DFT results

We ran r2SCAN+U on FeCr(PO4)2 (P21/m) and found that its elongation of the equilibrium shape is 1.43, its flatness of the equilibrium shape is 1.167, its share of the equilibrium shape on its main form of face is 40 %, its mean surface energy of the equilibrium shape is 0.76 J/m², its formation energy of a 5 nm particle is -2.241 eV per atom and its sphericity of the equilibrium shape is 0.84.
When NbPt (Pmma) is calculated with DFT (r2SCAN), the elongation of the equilibrium shape is 1.05, the flatness of the equilibrium shape is 1.03, the share of the equilibrium shape on its main form of face is 28.9 %, the mean surface energy of the equilibrium shape is 2.30 J/m², the formation energy of a 5 nm particle is -0.397 eV per atom and the sphericity of the equilibrium shape is 0.95.
When LiNb$_8$O$_{14}$ (Pbam) is calculated with DFT (r2SCAN) (remark: with most of the surface rearranged), the elongation of the equilibrium shape is 1.06, the flatness of the equilibrium shape is 1.22, the share of the equilibrium shape on its main form of face is 42 %, the mean surface energy of the equilibrium shape is 1.099 J/m², the formation energy of a 5 nm particle is -2.507 eV per atom and the sphericity of the equilibrium shape is 0.92.
When weberite-type O$_7$TaY$_3$ (C222$_1$) is calculated with DFT (r2SCAN), the elongation of the equilibrium shape is 1.23, the flatness of the equilibrium shape is 1.11, the share of the equilibrium shape on its main form of face is 58 %, the mean surface energy of the equilibrium shape is 1.067 J/m², the formation energy of a 5 nm particle is -3.590 eV per atom and the sphericity of the equilibrium shape is 0.85.
When Nb5Se2S2 (C2/m) is calculated with DFT (r2SCAN), the elongation of the equilibrium shape is 1.47, the flatness of the equilibrium shape is 1.057, the share of the equilibrium shape on its main form of face is 23 %, the mean surface energy of the equilibrium shape is 0.93 J/m², the formation energy of a 5 nm particle is -0.776 eV per atom and the sphericity of the equilibrium shape is 0.90.
We ran r2SCAN+rVV10 on Ba3Tl2O (Cmcm) and found that its elongation of the equilibrium shape is 1.07, its flatness of the equilibrium shape is 1, its share of the equilibrium shape on its main form of face is 24 %, its mean surface energy of the equilibrium shape is 0.52 J/m², its formation energy of a 5 nm particle is -1.085 eV per atom and its sphericity of the equilibrium shape is 0.96.
We ran r2SCAN+rVV10 on SbSr$_2$ (I4/mmm) and found that its elongation of the equilibrium shape is 1.09, its flatness of the equilibrium shape is 1, its share of the equilibrium shape on its main form of face is 28 %, its mean surface energy of the equilibrium shape is 0.59 J/m², its formation energy of a 5 nm particle is -0.882 eV per atom and its sphericity of the equilibrium shape is 0.93.
We ran r2SCAN+rVV10 on AsCsTe$_2$ (P2$_1$/c) and found that its elongation of the equilibrium shape is 1.05, its flatness of the equilibrium shape is 1.15, its share of the equilibrium shape on its main form of face is 36 %, its mean surface energy of the equilibrium shape is 0.21 J/m², its formation energy of a 5 nm particle is -0.494 eV per atom and its sphericity of the equilibrium shape is 0.92.
When Ir$_5$Sc$_6$Zn (Immm) is calculated with DFT (r2SCAN) (remark: with most of the surface rearranged), the elongation of the equilibrium shape is 1.01, the flatness of the equilibrium shape is 1.02, the share of the equilibrium shape on its main form of face is 23 %, the mean surface energy of the equilibrium shape is 1.817 J/m², the formation energy of a 5 nm particle is -0.774 eV per atom and the sphericity of the equilibrium shape is 0.96.
We ran r2SCAN+rVV10 on CuOZr$_3$ (Cmcm) and found that its elongation of the equilibrium shape is 1.04, its flatness of the equilibrium shape is 1.07, its share of the equilibrium shape on its main form of face is 23 %, its mean surface energy of the equilibrium shape is 2.022 J/m², its formation energy of a 5 nm particle is -1.045 eV per atom and its sphericity of the equilibrium shape is 0.95.
We ran DFT (r2SCAN) on Te$_4$Y$_3$ (I4/mmm) and found that its elongation of the equilibrium shape is 1.34, its flatness of the equilibrium shape is 1, its share of the equilibrium shape on its main form of face is 71 %, its mean surface energy of the equilibrium shape is 0.403 J/m², its formation energy of a 5 nm particle is -1.512 eV per atom and its sphericity of the equilibrium shape is 0.80.
When Cs$_3$I$_7$Tl$_2$ (I4/mmm) is calculated with DFT (r2SCAN), the elongation of the equilibrium shape is 1, the flatness of the equilibrium shape is 1.19, the sphericity of the equilibrium shape is 0.92 and the share of the equilibrium shape on {001} is 26.7 %.
When Hg$_2$In$_2$Sr (I4/mmm) is calculated with r2SCAN+rVV10, the elongation of the equilibrium shape is 1.16, the flatness of the equilibrium shape is 1, the mean surface energy of the equilibrium shape is 0.73 J/m², the formation energy of a 5 nm particle is -0.280 eV per atom, the sphericity of the equilibrium shape is 0.93 and the share of the equilibrium shape on {001} is 1.1 %.
We ran r2SCAN+rVV10 on Cs$_5$Hg$_{19}$ (I4/m) and found that its elongation of the equilibrium shape is 1, its flatness of the equilibrium shape is 1.023 and its formation energy of a 5 nm particle is -0.150 eV per atom.
We ran r2SCAN+rVV10 on FeGe$_2$Mn$_3$ (Ibam) and found that its elongation of the equilibrium shape is 1.05, its flatness of the equilibrium shape is 1.18, its mean surface energy of the equilibrium shape is 1.479 J/m², its formation energy of a 5 nm particle is -0.006 eV per atom and its sphericity of the equilibrium shape is 0.92.
When S$_4$Sb$_2$Sr$_3$Te$_2$ (R$\bar{3}$m) is calculated with r2SCAN+rVV10, the elongation of the equilibrium shape is 1, the flatness of the equilibrium shape is 3.34, the share of the equilibrium shape on its main form of face is 59 %, the mean surface energy of the equilibrium shape is 0.30 J/m², the formation energy of a 5 nm particle is -1.327 eV per atom and the sphericity of the equilibrium shape is 0.70.
We ran DFT (r2SCAN) on Ca$_2$O$_4$Sn (Pbam) and found that its elongation of the equilibrium shape is 1.43, its flatness of the equilibrium shape is 1.053, its share of the equilibrium shape on its main form of face is 38 %, its mean surface energy of the equilibrium shape is 1.17 J/m², its formation energy of a 5 nm particle is -2.606 eV per atom and its sphericity of the equilibrium shape is 0.90.
We ran DFT (r2SCAN) on Ni2MnGa (I4/mmm) and found that its elongation of the equilibrium shape is 1, its flatness of the equilibrium shape is 1.04, its mean surface energy of the equilibrium shape is 1.753 J/m², its formation energy of a 5 nm particle is -0.219 eV per atom and its sphericity of the equilibrium shape is 0.92.
We ran DFT (r2SCAN) on Sc$_4$Se$_3$Te (Pmmm) and found that its elongation of the equilibrium shape is 1.24, its flatness of the equilibrium shape is 1.129, its share of the equilibrium shape on its main form of face is 46 %, its mean surface energy of the equilibrium shape is 0.42 J/m², its formation energy of a 5 nm particle is -1.558 eV per atom and its sphericity of the equilibrium shape is 0.82.
When As$_2$Sn$_2$Sr (R$\bar{3}$m) is calculated with r2SCAN+rVV10, the elongation of the equilibrium shape is 1, the flatness of the equilibrium shape is 1.435, the share of the equilibrium shape on its main form of face is 46 %, the mean surface energy of the equilibrium shape is 0.46 J/m², the formation energy of a 5 nm particle is -0.544 eV per atom and the sphericity of the equilibrium shape is 0.85.
When Ni$_2$SbTe$_2$ (P6$_3$/mmc) is calculated with r2SCAN+rVV10, the elongation of the equilibrium shape is 1, the flatness of the equilibrium shape is 3.222, the share of the equilibrium shape on its main form of face is 61 %, the mean surface energy of the equilibrium shape is 0.49 J/m², the formation energy of a 5 nm particle is -0.180 eV per atom and the sphericity of the equilibrium shape is 0.74.
When Ca$_3$SeTe$_2$ (P$\bar{3}$m1) is calculated with r2SCAN+rVV10, the elongation of the equilibrium shape is 1, the flatness of the equilibrium shape is 1, the share of the equilibrium shape on its main form of face is 100 %, the mean surface energy of the equilibrium shape is 0.47 J/m², the formation energy of a 5 nm particle is -1.914 eV per atom and the sphericity of the equilibrium shape is 0.81.
We ran r2SCAN+rVV10 on Sb$_2$Sc$_3$Te (Immm) and found that its elongation of the equilibrium shape is 1.01, its flatness of the equilibrium shape is 1.001, its mean surface energy of the equilibrium shape is 0.69 J/m², its formation energy of a 5 nm particle is -1.066 eV per atom and its sphericity of the equilibrium shape is 0.82.
When CaCu4P2 (P42/mnm) is calculated with DFT (r2SCAN), the elongation of the equilibrium shape is 1, the flatness of the equilibrium shape is 1.08, the mean surface energy of the equilibrium shape is 1.04 J/m², the formation energy of a 5 nm particle is -0.398 eV per atom, the sphericity of the equilibrium shape is 0.95 and the share of the equilibrium shape on {001} is 2.1 %.
When Cl$_6$RbSb (C2/c) is calculated with r2SCAN+rVV10, the elongation of the equilibrium shape is 1.132, the flatness of the equilibrium shape is 1.19, the share of the equilibrium shape on its main form of face is 42 %, the mean surface energy of the equilibrium shape is 0.16 J/m², the formation energy of a 5 nm particle is -1.321 eV per atom and the sphericity of the equilibrium shape is 0.89.
When Ba2MnTe3 (Pnma) is calculated with r2SCAN+rVV10, the elongation of the equilibrium shape is 1.108, the flatness of the equilibrium shape is 1.09, the mean surface energy of the equilibrium shape is 0.53 J/m², the formation energy of a 5 nm particle is -1.463 eV per atom and the sphericity of the equilibrium shape is 0.94.
When BiSb2Te3 (P-3m1) is calculated with r2SCAN+rVV10, the elongation of the equilibrium shape is 1, the flatness of the equilibrium shape is 2.7, the share of the equilibrium shape on its main form of face is 53 %, the mean surface energy of the equilibrium shape is 0.295 J/m², the formation energy of a 5 nm particle is -0.065 eV per atom and the sphericity of the equilibrium shape is 0.78.
We ran DFT (r2SCAN) on Hf$_3$LiRh$_4$ (P4/mmm) and found that its elongation of the equilibrium shape is 1, its flatness of the equilibrium shape is 1.37, its share of the equilibrium shape on its main form of face is 24.1 %, its mean surface energy of the equilibrium shape is 1.69 J/m², its formation energy of a 5 nm particle is -0.616 eV per atom and its sphericity of the equilibrium shape is 0.93.
When Cu$_2$Gd (Imma) is calculated with DFT (r2SCAN), the elongation of the equilibrium shape is 1.07, the flatness of the equilibrium shape is 1.143, the share of the equilibrium shape on its main form of face is 40 %, the mean surface energy of the equilibrium shape is 1.23 J/m², the formation energy of a 5 nm particle is -0.027 eV per atom and the sphericity of the equilibrium shape is 0.95.
When Ba$_8$IrO$_2$ (C2/m) is calculated with DFT (r2SCAN), the elongation of the equilibrium shape is 1.27, the flatness of the equilibrium shape is 1.285, the share of the equilibrium shape on its main form of face is 41 %, the mean surface energy of the equilibrium shape is 0.27 J/m², the formation energy of a 5 nm particle is -0.976 eV per atom and the sphericity of the equilibrium shape is 0.88.
We ran DFT (r2SCAN) on Mg$_3$Pd (P6$_3$/mmc) and found that its elongation of the equilibrium shape is 1, its flatness of the equilibrium shape is 1.061, its share of the equilibrium shape on its main form of face is 27 %, its mean surface energy of the equilibrium shape is 0.95 J/m², its formation energy of a 5 nm particle is -0.256 eV per atom and its sphericity of the equilibrium shape is 0.97.
We ran r2SCAN+rVV10 on SrGa3Ge (I4mm) and found that its elongation of the equilibrium shape is 1.03, its flatness of the equilibrium shape is 1, its share of the equilibrium shape on its main form of face is 39 %, its mean surface energy of the equilibrium shape is 0.77 J/m², its formation energy of a 5 nm particle is -0.295 eV per atom and its sphericity of the equilibrium shape is 0.94.